Computed values

crystal  theory  result
substitutional Al on Ge site 2, coordinated by 3 Ti, 2 Ge and 1 Si, in atomic layer 1 of the Si$_{0.5}$Ge$_{0.5}$/amorphous Ti$_{0.50}$(Si,Ge)0.50 interface (sample 10)  r2SCAN (our DFT code, unrelaxed, k points: 4)  segregation energy ΔE$_{seg}$ vs. bulk -0.14 eV; ΔΦ$_{Bn}$ 0.111 eV
monolayer Tc/Au(111) surface with adsorbed oxygen  BEEF-vdW (VASP)  O adsorption energy at 1/4 ML coverage -4.06 eV